First-principles data

Q: What does DD-RSH-CAM with spin-orbit coupling give for BaCaH4 (space group P21/m)?
A: The theoretical energy gap is 4.00 eV.

Task: estimate the DFT-HSE06 result for CaAg2MgF6 (space group #14).
Answer: theoretical energy gap 4.29 eV

Q: What does DFT-HSE06 give for Ba7SiO4(BO3)3Br (space group P63mc)?
A: The theoretical energy gap is 6.07 eV.

Task: estimate the DFT-HSE06 result for ordered Mg0.25Hg0.5Cd0.25Te (space group #121).
Answer: theoretical energy gap 1.11 eV

Task: estimate the DD-RSH-CAM with spin-orbit coupling result for CdIn2SiN4 (space group #31).
Answer: theoretical energy gap 2.06 eV

Task: estimate the DFT-HSE06 result for Mg3(SO4)2(SeO4) (space group #141).
Answer: theoretical energy gap 6.03 eV

Task: estimate the DFT-HSE06 result for LaInSe (space group P4/nmm).
Answer: theoretical energy gap 0.00 eV

Q: What does DFT-PBEsol give for Nb2VO3 (space group #123)?
A: The theoretical energy gap is 0.00 eV.